Calculated properties

compound & space group & theory & remark & result \\
\hline
N8 Sc3 Zr4 & P-1 & DFT-r2SCAN & - & E_f -2.0 eV per atom \\
As7 Ca8 F8 Mg8 N1 O32 & C2 & DFT-r2SCAN & - & volume 12 A^3/atom \\
Nd1 Te4 Tl1 & P4/nbm & DD-RSH-CAM & 4f levels left out & computed E_g (DD-RSH-CAM) 0.51 eV \\
Ga1 S4 Sc6 & Cmcm & r²SCAN+rVV10 & - & magnetic moment 0.0 μ_B/atom \\